r2SCAN and r2SCAN+U gives Mg2Mo3O8 (space group P63mc) a highest linear electro-optical (Pockels) coefficient of 9.92 pm/V, a largest EO figure of merit n³r of 72.8 pm/V and a maximum electro-optic figure of merit n³r/ε (ε along the field) of 10.1 pm/V.
r²SCAN gives tetragonal ordered Mg0.5Zn0.5S (space group No. 122) a highest linear electro-optical (Pockels) coefficient of 1.03 pm/V, a largest EO figure of merit n³r of 9.81 pm/V and a maximum electro-optic figure of merit n³r/ε (ε along the field) of 1.34 pm/V.
r²SCAN predicts that rhombohedral Ag2GeTeO6 (space group No. 146) has a highest linear electro-optical (Pockels) coefficient of 1.10 pm/V, a largest EO figure of merit n³r of 10.0 pm/V and a maximum electro-optic figure of merit n³r/ε (ε along the field) of 1.05 pm/V.
r²SCAN predicts that berlinite (AlPO4) (space group No. 152) has a highest linear electro-optical (Pockels) coefficient of 0.29 pm/V, a largest EO figure of merit n³r of 1.01 pm/V and a maximum electro-optic figure of merit n³r/ε (ε along the field) of 0.22 pm/V.
r²SCAN gives tetragonal ordered CuIn0.5Ga0.5S2 (space group No. 82) a highest linear electro-optical (Pockels) coefficient of 2.46 pm/V, a largest EO figure of merit n³r of 54.4 pm/V and a maximum electro-optic figure of merit n³r/ε (ε along the field) of 5.19 pm/V.
r2SCAN and r2SCAN+rVV10 gives orthorhombic C12H6N2O4Pb (space group No. 31) a highest linear electro-optical (Pockels) coefficient of 7.93 pm/V, a largest EO figure of merit n³r of 48.0 pm/V and a maximum electro-optic figure of merit n³r/ε (ε along the field) of 7.37 pm/V.
r²SCAN gives RuSeS (space group P213) a highest linear electro-optical (Pockels) coefficient of 0.24 pm/V, a largest EO figure of merit n³r of 14.3 pm/V, a maximum electro-optic figure of merit n³r/ε (ε along the field) of 0.74 pm/V and an optical index n of 3.935.
r²SCAN gives monoclinic ordered BeSnAs0.5P1.5 (space group No. 5) a highest linear electro-optical (Pockels) coefficient of 1.29 pm/V, a largest EO figure of merit n³r of 43.3 pm/V and a maximum electro-optic figure of merit n³r/ε (ε along the field) of 3.56 pm/V.
r²SCAN predicts that cubic Zn4B6O12Te (space group No. 217) has a highest linear electro-optical (Pockels) coefficient of 0.28 pm/V, a largest EO figure of merit n³r of 1.87 pm/V, a maximum electro-optic figure of merit n³r/ε (ε along the field) of 0.23 pm/V and an optical index n of 1.872.
r2SCAN and r2SCAN+rVV10 predicts that As2TeSe2 (space group R3m) has a highest linear electro-optical (Pockels) coefficient of 17.1 pm/V, a largest EO figure of merit n³r of 2568 pm/V and a maximum electro-optic figure of merit n³r/ε (ε along the field) of 26.5 pm/V.
r²SCAN predicts that tetragonal Na3SbS4 (space group No. 114) has a highest linear electro-optical (Pockels) coefficient of 4.55 pm/V, a largest EO figure of merit n³r of 40.6 pm/V and a maximum electro-optic figure of merit n³r/ε (ε along the field) of 3.62 pm/V.
r²SCAN predicts that cubic GeAs4S8 (space group No. 216) has a highest linear electro-optical (Pockels) coefficient of 3.75 pm/V, a largest EO figure of merit n³r of 126 pm/V, a maximum electro-optic figure of merit n³r/ε (ε along the field) of 4.10 pm/V and an optical index n of 3.224.
r2SCAN and r2SCAN+rVV10 predicts that cubic NbAg3S4 (space group No. 215) has a highest linear electro-optical (Pockels) coefficient of 0.46 pm/V, a largest EO figure of merit n³r of 4.89 pm/V, a maximum electro-optic figure of merit n³r/ε (ε along the field) of 0.94 pm/V and an optical index n of 2.197.
r²SCAN gives Li3GaSiO5 (space group Pna21) a highest linear electro-optical (Pockels) coefficient of 1.64 pm/V, a largest EO figure of merit n³r of 7.75 pm/V and a maximum electro-optic figure of merit n³r/ε (ε along the field) of 1.11 pm/V.
r²SCAN gives CaAg2F8 (space group I422) a highest linear electro-optical (Pockels) coefficient of 0.81 pm/V, a largest EO figure of merit n³r of 3.79 pm/V and a maximum electro-optic figure of merit n³r/ε (ε along the field) of 0.74 pm/V.
r2SCAN and r2SCAN+rVV10 predicts that MoTe2 (space group P-6m2) has a highest linear electro-optical (Pockels) coefficient of 0.18 pm/V, a largest EO figure of merit n³r of 12.4 pm/V and a maximum electro-optic figure of merit n³r/ε (ε along the field) of 0.75 pm/V.